When the (010) surface of orthorhombic ordered Na0.5Li0.5H2N (Fdd2, no. 43) (6.3 Å film) is calculated with DFT (PBEsol), the surface energy is 0.21 J/m2. We ran PW91 on the (11-20) surface of MgZn3S2Se2 (P3m1) (8.0 Å film) (remark: doubtful: it includes the strain energy of another functional's geometry) and found that its surface energy is 0.38 J/m2. When the (100) surface of monoclinic KLaPdO3 (C2/m, no. 12) (19.6 Å film) is calculated with DFT (PBE), the surface energy is 0.50 J/m2. We ran DFT (PBE) on the (110) surface of orthorhombic PdNiGeSi (Pmm2, no. 25) (9.3 Å film) (remark: doubtful: it includes the strain energy of another functional's geometry) and found that its surface energy is 0.63 J/m2. We ran r²SCAN+rVV10 on the (100) surface of monoclinic PtNiAl2 (P21, no. 4) (9.5 Å film) (remark: doubtful: it includes the strain energy of another functional's geometry) and found that its surface energy is 1.96 J/m2. When the (110) surface of cubic indium nitride (F-43m, no. 216) (5.3 Å film) is calculated with PET-OMAD-S+D3(BJ) (machine-learned potential), the surface energy is 1.84 J/m2. When the (10-10) surface of C14 ZrOs2 (4.5 Å film) is calculated with MACE-MPA-0 (machine-learned potential), the surface energy is 2.51 J/m2. We ran MEAM (force field) on the (110) surface of CsCl-type CoTi (12.7 Å film) and found that its surface energy is 2.76 J/m2. We ran DFT (r2SCAN) on the (001) surface of monoclinic ordered Hf0.5Ti0.5O2 (C2/m, no. 12) (19.4 Å film) and found that its surface energy is 0.68 J/m2. We ran DFT (PBE) on the (110) surface of HfTiN2 (P4/mmm) (6.5 Å film) (remark: doubtful: it includes the strain energy of another functional's geometry) and found that its surface energy is 1.37 J/m2. When the (010) surface of orthorhombic tantalum pentoxide (Pmmn, no. 59) (6.5 Å film) is calculated with SevenNet-l3i5 (machine-learned potential), the surface energy is 0.71 J/m2. When the (100) surface of orthorhombic TaVP2 (Imm2, no. 44) (8.1 Å film) is calculated with DFT (PBE), the surface energy is 2.70 J/m2.